{"compound": "adsorbed SiCl₄ on Me-amd-precovered (1.9 nm⁻²) Ni/Si-terminated NiSi(111)", "system": "1.54 nm² cell, Me-amd: N,N'-dimethylacetamidinate", "method": "RPBE//rev-vdW-DF2", "remark": "the same calculation in rev-vdW-DF2 missed its lab check on clean surfaces; the search may have missed a lower arrangement of the layer; the clean surface's cell may differ in width", "weakening of adsorption relative to the clean surface (positive if weaker) [eV]": 0.25}
{"compound": "an extra Ge atom in amorphous La2O3", "system": "charge +3, Fermi level at mid-gap, mean over cells' lowest sites", "method": "DD-PBE0 on r²SCAN geometries", "remark": "not checked against measurements; a learned potential made the glass; an electronic state is unsure; the glass settled further in some cells; this method may prefer other sites", "solution energy relative to a free germanium atom [eV]": -3.74}
{"compound": "hydroxylated (0001) slab of wurtzite ZnO (bridging OH: 5.6 nm⁻²)", "system": "surface O atom (bonded to H and 2 Zn; donating an H bond to O; 0.2 Å above the adsorbate-free surface's top heavy atom) beside reacted iPrOH (split into C3H7O (on Zn) and H (on O)), coverage 0.92 per nm²", "method": "r²SCAN ΔSCF on r²SCAN+rVV10 geometries", "remark": "the slab has an unscreened polarization field; other products may be lower", "final-state term of ΔEB(O 1s) relative to the substrate peak [eV]": 0.85}
{"compound": "α-cristobalite SiO₂(101) with a single-silanol density of 4.9 nm⁻²", "system": "band of the antisymmetric N-H stretch of NH2 bonded to Hf (one mode per cell) at the reacting site after the step O-HfBr3* + NH3 → O-HfBr2(NH2)* + HBr (earlier: HfBr4 binds at O-H and loses Br as HBr), 1.6 nm² cell", "method": "HSE06-D3(BJ)", "remark": "the product may have lower forms", "average length of the bonds undergoing the stretching vibration [angstrom]": 1.012}